{"compound": "bare Ni(111)", "system": "ordered monolayer of the amine C4H11N (R-NH2 → RNH2*, R = butyl), 4.81 molecules per nm², 1 per cell", "method": "r2SCAN+rVV10 on rev-vdW-DF2 geometries", "remark": "not checked against measurements; uncertain by about 0.2 μB", "change in the ferromagnetic slab's spin moment on coating [μB per molecule]": -0.3}
{"compound": "bare Co(0001) surface", "system": "ordered monolayer of the carboxylic acid C8H8O2 (R-COOH → RCOO* + ½ H2, R = benzyl), coverage 4.76 molecules nm⁻², 2 per surface cell", "method": "rev-vdW-DF2", "remark": "not checked against measurements; uncertain by about 0.2 μB", "change in the ferromagnetic slab's spin moment on coating [μB per molecule]": 0.0}